Task: estimate the MACE-MPA-0 (machine-learned potential) result for TiGaSb [Fdd2] (+0.75% shear strain between [001] and [010]).
Answer: total energy per atom referenced to zero strain 0.091 meV per atom and σ_shear 0.212 GPa

Task: estimate the PET-MAD-S 1.6+D3(BJ) (machine-learned potential) result for Y2Sc3Al2N7 [R3m, no. 160] ((0001) in-plane biaxial strain of +1%, no out-of-plane cell relaxation).
Answer: total energy per atom referenced to zero strain 3.483 meV per atom and ⟨σ∥⟩ (tension positive) 4.824 GPa

Q: What does DFT-PBEsol give for NiO [P42/mmc] (-1% uniaxial strain along [100])?
A: The total energy per atom referenced to zero strain is 0.770 meV per atom and the uniaxial stress σ (positive in tension) is -2.342 GPa.

Q: What does MACE-MPA-0+D3(BJ) (machine-learned potential) give for Ga6AsN5 [P31m] (+1.2% biaxial strain in the (0001) plane)?
A: The total energy per atom referenced to zero strain is 2.817 meV per atom and the ⟨σ∥⟩ (tension positive) is 2.827 GPa.

Task: estimate the MACE-MPA-0 (machine-learned potential) result for iridium(IV) oxide [P42/mnm, no. 136] (+1% (110) biaxial strain).
Answer: total energy per atom referenced to zero strain 3.848 meV per atom and ⟨σ∥⟩ (tension positive) 5.440 GPa

Q: What does PET-OMat-S (machine-learned potential) give for LiPtF6 [R-3, no. 148] ((0001) in-plane biaxial strain of +1.5%, no out-of-plane cell relaxation)?
A: The total energy per atom referenced to zero strain is 0.473 meV per atom and the ⟨σ∥⟩ (tension positive) is 0.329 GPa.

Q: What does DFT-PBEsol give for orthorhombic LaBCO (under uniaxial strain of +3% in the [001] direction)?
A: The total energy per atom referenced to zero strain is 4.479 meV per atom.

Q: What does SevenNet-0 (machine-learned potential) give for KLaRu2O6 [P4/mmm, no. 123] (under uniaxial strain of +1.2% in the [001] direction)?
A: The total energy per atom referenced to zero strain is 0.952 meV per atom and the uniaxial stress σ (positive in tension) is 2.008 GPa.

Q: What does PBE+D3(BJ) give for CdHgZnS3 [P3m1, no. 156] (-1% (0001) biaxial strain)?
A: The total energy per atom referenced to zero strain is 1.481 meV per atom and the ⟨σ∥⟩ (tension positive) is -0.973 GPa.

Task: estimate the LAK result for SrMgS2 [R-3m, no. 166] (+2% [11-20] uniaxial strain, lateral dimensions fixed).
Answer: total energy per atom referenced to zero strain 2.555 meV per atom and uniaxial stress σ (positive in tension) 1.937 GPa

Task: estimate the DFT-PBEsol result for strontium orthoplumbate [Pbam, no. 55] (under uniaxial strain of +1.5% in the [100] direction).
Answer: total energy per atom referenced to zero strain 1.443 meV per atom and uniaxial stress σ (positive in tension) 2.137 GPa

Q: What does MACE-MPA-0 (machine-learned potential) give for Sc2RuBiO6 [R3] (+1.5% biaxial strain in the (0001) plane)?
A: The total energy per atom referenced to zero strain is 3.274 meV per atom and the ⟨σ∥⟩ (tension positive) is 2.719 GPa.

Task: estimate the PET-OMAD-S (machine-learned potential) result for InGa3O6 [R3] (+2% biaxial strain in the (0001) plane).
Answer: total energy per atom referenced to zero strain 10.29 meV per atom and ⟨σ∥⟩ (tension positive) 7.711 GPa

Task: estimate the PET-MAD-S 1.6 (machine-learned potential) result for Al4ZrC4 [P-3m1, no. 164] (under uniaxial strain of +2% in the [1-100] direction).
Answer: total energy per atom referenced to zero strain 4.370 meV per atom and uniaxial stress σ (positive in tension) 5.908 GPa

Q: What does PBE0 give for pre-perovskite PbTiO3 [I4/m] (-2.25% biaxial strain in the (110) plane, other dimensions held) (remark: doubtful: it includes the strain energy of another functional's geometry)?
A: The total energy per atom referenced to zero strain is 0.327 meV per atom.

Task: estimate the DFT-PBE result for a two-dimensional structure of ordered As2Se1.5S1.5 (uniaxial ε = +2% along the shortest lattice translation).
Answer: total energy per atom referenced to zero strain -0.019 meV per atom and uniaxial stress as force per unit width (positive for tension) 0.087 N/m

Task: estimate the SevenNet-0 (machine-learned potential) result for ordered Mg0.4Zn0.6O [Imm2, no. 44] ((010) in-plane biaxial strain of +3%, no out-of-plane cell relaxation).
Answer: total energy per atom referenced to zero strain 18.75 meV per atom and ⟨σ∥⟩ (tension positive) 7.661 GPa

Task: estimate the DFT (LDA) result for copper dichloride [Pnnm, no. 58] (-3% (010) biaxial strain) (remark: doubtful).
Answer: total energy per atom referenced to zero strain 7.211 meV per atom and ⟨σ∥⟩ (tension positive) -2.217 GPa

Q: What does DFT-PBEsol give for a two-dimensional structure of ordered Hf0.5Zr0.5Se1.5Te0.5 (-0.5% equibiaxial in-plane strain)?
A: The total energy per atom referenced to zero strain is 0.567 meV per atom and the mean in-plane stress (σxx + σyy)/2 (negative in compression) is -0.351 N/m.

Task: estimate the PBE+D3(BJ) result for ordered Ga0.5Al0.5As [P3m1, no. 156] (-1.6% (0001) biaxial strain).
Answer: total energy per atom referenced to zero strain 6.328 meV per atom and ⟨σ∥⟩ (tension positive) -2.776 GPa

Task: estimate the DFT-PBE result for ordered Sn0.25Si0.75 [P-4m2, no. 115] (+1% (110) biaxial strain).
Answer: total energy per atom referenced to zero strain 1.768 meV per atom and ⟨σ∥⟩ (tension positive) 1.229 GPa

Task: estimate the PET-MAD-S 1.6 (machine-learned potential) result for HfZr2N3 [I4/mmm, no. 139] ((100) in-plane biaxial strain of +2%, no out-of-plane cell relaxation).
Answer: total energy per atom referenced to zero strain 14.38 meV per atom and ⟨σ∥⟩ (tension positive) 9.203 GPa

Q: What does PET-OMat-S (machine-learned potential) give for YInN2 [P4/mmm, no. 123] (-1% (001) biaxial strain)?
A: The total energy per atom referenced to zero strain is 2.630 meV per atom and the ⟨σ∥⟩ (tension positive) is -3.088 GPa.

Task: estimate the DFT-PBEsol result for ordered W0.5Mo0.5O3 [P4mm, no. 99] (-2% (001) biaxial strain).
Answer: total energy per atom referenced to zero strain 13.93 meV per atom and ⟨σ∥⟩ (tension positive) -7.673 GPa